Calculated properties

Formula & System & Method & Remark & Maximum total electron-impact ionization cross section [Å²] & Electron energy at the peak of the ionisation cross section [eV] \\
\hline
gaseous RuCp & name: (cyclopentadienyl)ruthenium & binary-encounter-Bethe (BEB) theory on G0W0 levels//ωB97X-D3(BJ) & not checked against measurements & 21.7 & 67 \\